Within HSE06 with spin–orbit coupling, negative charge carriers (e⁻) in monoclinic HgAg2GeTe3S [Cm] is found to have a max. power factor/τ (T = 300 K) of 5.9 ×10¹⁰ W/(m K² s), a max. power factor/τ (T = 600 K) of 20 ×10¹⁰ W/(m K² s) and a max. power factor/τ (T = 900 K) of 35 ×10¹⁰ W/(m K² s). P-type transport in rhombohedral GaCdSbSe [R3m] was studied in HSE06 with spin–orbit coupling, where its max. power factor/τ (T = 300 K) equals 2.8 ×10¹⁰ W/(m K² s), its max. power factor/τ (T = 600 K) equals 9.1 ×10¹⁰ W/(m K² s) and its max. power factor/τ (T = 900 K) equals 18 ×10¹⁰ W/(m K² s). Negative charge carriers (e⁻) in half-Heusler SnPdTi was studied in r2SCAN with spin–orbit coupling (remark: The undoped crystal's own electrons and holes change the coefficient by 10 μV/K or more up to 10¹⁹ per cm³ at 600 K and up to 10²⁰ at 900 K, and the second set's often at heavier doping and lower temperature too. Those values hang on the gap, and on giving electrons and holes the same relaxation time. HSE06 gives these bands a gap of 0.71 eV), where its max. power factor/τ (T = 300 K) equals 13 ×10¹⁰ W/(m K² s), its max. power factor/τ (T = 600 K) equals 38 ×10¹⁰ W/(m K² s) and its max. power factor/τ (T = 900 K) equals 64 ×10¹⁰ W/(m K² s). Within HSE06 with spin–orbit coupling, negative charge carriers (e⁻) in zincblende boron phosphide is found to have a max. power factor/τ (T = 300 K) of 20 ×10¹⁰ W/(m K² s), a max. power factor/τ (T = 600 K) of 49 ×10¹⁰ W/(m K² s) and a max. power factor/τ (T = 900 K) of 89 ×10¹⁰ W/(m K² s). Negative charge carriers (e⁻) in cubic strontium hafnate was studied in HSE06 with spin–orbit coupling, where its max. power factor/τ (T = 300 K) equals 7.2 ×10¹⁰ W/(m K² s), its max. power factor/τ (T = 600 K) equals 27 ×10¹⁰ W/(m K² s) and its max. power factor/τ (T = 900 K) equals 55 ×10¹⁰ W/(m K² s). Negative charge carriers (e⁻) in orthorhombic LiB6C [Amm2] was studied in r2SCAN with spin–orbit coupling, where its max. power factor/τ (T = 300 K) equals 2.6 ×10¹⁰ W/(m K² s), its max. power factor/τ (T = 600 K) equals 7.2 ×10¹⁰ W/(m K² s) and its max. power factor/τ (T = 900 K) equals 13 ×10¹⁰ W/(m K² s). Negative charge carriers (e⁻) in delta-uranium trioxide was studied in HSE06 with spin–orbit coupling, where its max. power factor/τ (T = 300 K) equals 35 ×10¹⁰ W/(m K² s), its max. power factor/τ (T = 600 K) equals 61 ×10¹⁰ W/(m K² s) and its max. power factor/τ (T = 900 K) equals 75 ×10¹⁰ W/(m K² s). Holes in TeSe3O [P1] was studied in r2SCAN with spin–orbit coupling (remark: The undoped crystal's own electrons and holes change the coefficient by 10 μV/K or more up to 10¹⁸ per cm³ at 900 K, and the second set's often at heavier doping and lower temperature too. Those values hang on the gap, and on giving electrons and holes the same relaxation time. r2SCAN usually makes a gap too narrow. HSE06 gives these bands a gap of 1.70 eV), where its max. power factor/τ (T = 300 K) equals 5.8 ×10¹⁰ W/(m K² s), its max. power factor/τ (T = 600 K) equals 15 ×10¹⁰ W/(m K² s) and its max. power factor/τ (T = 900 K) equals 21 ×10¹⁰ W/(m K² s).